Q: What does r2SCAN+D4 give for SiS (silicon monosulfide) [Pnma, #62]?
A: The energy above competing phases is 438 meV/atom.